Within DFT (LDA), SiSn (space group No. 187) is found to have a second-order elastic constant C44 of 27.90 GPa, an isotropic Poisson ratio (VRH) of 0.264, a Vickers hardness H_V from an empirical formula of 5.424 GPa, a longitudinal sound velocity v_l (polycrystalline) of 4.945 km s⁻¹, an aggregate shear-wave velocity V_S of 2.799 km s⁻¹ and an elastic Debye temperature θ_D of 310.5 K.